Computed values

BiSbSi2O7 (C2, monoclinic); BEEF-vdW (remark: doubtful: the cell and its end members may not have kept one structure); mixing enthalpy with respect to C2/m Bi2Si2O7 and C2/m Sb2Si2O7: -4.371 meV atom⁻¹
Zr2Ge, (101) film, about 10 Å thick; rMGGAC; work function φ: 3.3 eV
palladium nickel germanide Pd3NiGe8 (C2, monoclinic); r2SCAN meta-GGA; near-Fermi-level density of states (DOS, window half-width ≈ 0.4 eV): 0.344 states/eV per atom
intermetallic Ca3LaZn8 (P3, trigonal), v_Zn (q = 0) (site 3 of 4), supercell of 36 atoms; r2SCAN+SOC; near-Fermi-level density of states (DOS, window half-width ≈ 0.4 eV): 0.466 states/eV per atom